crystal & space group & case & theory & remark & surface energy [J/m2] \\
\hline
NbMo$_{2}$ & P-3m1 & (0001) face, 5.6 Å thin film & PBE & - & 3.07 \\
Ga$_{2}$CO & P3m1 & (11-20) face, 8.3 Å thin film & r2SCAN & doubtful: it includes the strain energy of another functional's geometry & 1.17 \\